First-principles data

DFT (r2SCAN) predicts that W2Ru5Ir (No. 38) has an unscreened Drude ħω_p of 4.97 eV, a minimum principal-axis bare plasma energy ħω_p,min of 4.47 eV, a position of the lowest plasmon resonance of 11.16 eV, a fraction of incident sunlight absorbed by an opaque specimen of 35 %, a luminous transmittance T_lum for a 10 nm thin film of 10 % and a spectral extent of optical hyperbolicity of 0.00 eV.